* trigonal Cd3Zn5S6Se2 [P3m1]: DFT-r2SCAN harmonic mean of the directional hole effective masses 0.463 m0
* rhombohedral SrMg2Bi2O8 [R-3]: DFT-r2SCAN harmonic mean of the directional hole effective masses 2.756 m0
* orthorhombic BeCd3TeS3 [Amm2]: DFT-r2SCAN harmonic mean of the directional hole effective masses 0.335 m0, median of the energy distribution of optical transitions 5.870 eV
* C6HF5O [Cc], -3% uniaxial strain along [100], other dimensions held: r2SCAN+D3(BJ)-ATM (remark: doubtful) harmonic mean of the directional hole effective masses 7.403 m0
* trigonal Mg2In2S3Te2 [P-3m1]: DFT (LDA) harmonic mean of the directional hole effective masses 0.241 m0
* tetragonal Cs2CdTiO4 [I-4]: r2SCAN+D3(BJ) (remark: doubtful) harmonic mean of the directional hole effective masses 2.713 m0
* rhombohedral CaZn3Se3Te [R3m]: DFT-PBEsol harmonic mean of the directional hole effective masses 0.259 m0
* TeAsI [P21/m]: r2SCAN+D3(BJ) harmonic mean of the directional hole effective masses 0.650 m0, modulus of rigidity (Hill average) 10.61 GPa, polycrystalline Young's modulus (Hill) 27.13 GPa, relative energy vs. the P3m1 polymorph -1.19 meV/atom, isotropic Poisson ratio (VRH) 0.278
* wolframite InTaO4, uniaxial [100] strain of -1%: vdW-DF2 (remark: doubtful) harmonic mean of the directional hole effective masses 2.097 m0
* orthorhombic CS2 [Pnma]: r2SCAN+D3(BJ) harmonic mean of the directional hole effective masses 1.605 m0
* orthorhombic C5H3I2N [Fmm2], uniaxial [100] strain of +1.5%: rVV10 harmonic mean of the directional hole effective masses 0.963 m0, strain-induced change in total energy 0.186 meV/atom, σ (uniaxial, tension positive) 0.246 GPa
* InVO4 [I41/a]: SCAN+rVV10 harmonic mean of the directional hole effective masses 1.877 m0